First-principles data

ωB97X-D3(BJ) gives gaseous WCl5(OH2)⁻ (triplet, anion of: aquapentachlorotungsten) a largest Cl-W-O angle of 172 degrees.